Computed values

| Compound | System | Method | Remark | Largest change in C-O bond length on adsorption [Å] |
|---|---|---|---|---|
| hexafluoroacetylacetone (enol) adsorbed on bare AlN(10-10) | coverage 1.08 per nm², intact | r2SCAN+rVV10 | at best metastable, as a reacted form is lower in r2SCAN+rVV10 | 0.104 |
| AlMe2(OiPr) adsorbed on bare Ta(110) | associative (non-dissociative) adsorption at 0.81 nm⁻² | r2SCAN+rVV10 | at best metastable, as a reacted form is lower in r2SCAN+rVV10 | 0.045 |
| hexafluoroacetylacetone (enol) adsorbed on bare rutile SnO2(110) | associative (non-dissociative) adsorption at 0.78 nm⁻² | r2SCAN+rVV10 | at best metastable, as a reacted form is lower in r2SCAN+rVV10 | 0.083 |
| Co(CO)3(NO) on a (2×2)-O overlayer at fcc hollows on Ir(111), θ_O = 1/4 ML | associative (non-dissociative) adsorption at 0.98 nm⁻² | r2SCAN+rVV10 | partly dissociated, with a bond stretched by over 18%; at best metastable, as a reacted form is lower in r2SCAN+rVV10 | 0.102 |
| CoCp(CO)2 adsorbed on bare NiSi(010), in the setting Pnma, whose b is the shortest axis | associative (non-dissociative) adsorption at 0.89 nm⁻² | r2SCAN+rVV10 | partly dissociated, with a bond stretched by over 18%; the thin slab distorts; the surface is metastable, as it has a lower form; a bond of the surface opens | 0.027 |